* a-InGaZnO4 (cooling rate 270 K/ps), Ga atom (bonded to 4 O; 3.88 Å from the defect) at an O vacancy holding one H (charge +1; as H on metal; the missing O was bonded to 1 Ga and 3 Zn; nearest metals Ga at 1.8 Å, Zn at 2.1 Å, Zn at 2.3 Å, Zn at 2.8 Å and Zn at 2.9 Å): r2SCAN (remark: not checked against measurements; a learned potential made the glass; without the cell's charged background, about 0.2 eV higher per unit of positive charge; with the core hole its sign may differ) ΔEB(Ga 1s, initial state) with respect to the pristine-film Ga average 0.06 eV, initial-state Ga 1s core-level binding energy shift relative to the same atom in the defect-free structure 0.07 eV
* adsorbed SiH3N(CH3)2 on tetragonal MoSi2(112) (Si termination, 12.1 O/nm² preadsorbed), 1.24 nm² surface supercell: RPBE//rev-vdW-DF2 (remark: the same calculation in rev-vdW-DF2 missed its lab check on clean surfaces; the surface itself rearranges; the layer has a lower arrangement that the search missed; may include a further rebuilding of the surface) ΔE_ads (negative for stable adsorption) -0.18 eV, change in adsorption energy relative to the clean surface (positive = weaker binding) 0.05 eV
* initially bare cubic TaN(100), after replacing 7.8 N per nm² by O, reaction N(surface) + H2O(g) + 1/2 H2(g) → O(surface) + NH3(g), surface unit cell of 0.77 nm²: RPBE//r2SCAN+rVV10 (remark: not checked against measurements; a rebuilt layer, which a real surface needn't reach; the starting surface has a lower form) cumulative average reaction energy up to this coverage, starting from zero -1.31 eV, mean energy change of the reaction on going from 5.2 nm⁻² to this coverage -1.36 eV
* near-interface O vacancy in SiO2/4H-SiC(1-100), z = 1.2 Å into a-SiO2 (z = 0 at interface 2), bonding neighbors: 2 Si: r2SCAN (remark: one site in one model; a metastable level in HSE06; the defect moves or rebonds away from this site; the same calculation in HSE06 missed its lab check) defect level (0/-1) above EV of 4H-SiC 1.98 eV, defect level (-1/-2) above EV of 4H-SiC 2.02 eV
* single Ir adatom on fcc Co(100): r2SCAN+rVV10 (remark: this method missed its lab check on barriers) surface migration energy by the hopping mechanism, easiest direction 1.022 eV
* a free-standing (111) film of 5 cation layers cut from monoclinic (P21/c) Hf0.5Zr0.5O2, Hf and Zr in alternate planes, with 4 HF taken up on each face per 49 Å² cell: PBEsol on r2SCAN+rVV10 geometries (remark: not checked against measurements; sensitive to the arrangement of H) vacuum-level difference ΔE_vac between the two sides (absolute value) 0.05 eV
* fcc Cu Σ5 (310)[001] symmetric tilt grain boundary with Mg segregant, solute in place of Cu, solute density per area 4.95 nm⁻²: r2SCAN + Landauer transport (remark: this method missed its lab check on pure metals' clean boundaries; may not be converged) excess specific resistance relative to the clean boundary 0 fΩ m², resistance–area product (RA) 0.153 fΩ m², mean electron reflection probability 14.9 %, Landauer G/A 0.9745 ×10¹⁵ S/m²
* gas-phase silylation reaction B(CH3)3 + SiH4 → CH3B(CH3)SiH3 + CH4: ωB97X-D3(BJ) activation entropy at 298 K and 1 bar relative to the separated reactants on the singlet surface -153.3 J/(mol K), ΔZPVE from the separated reactants to the singlet TS 13.0 kJ/mol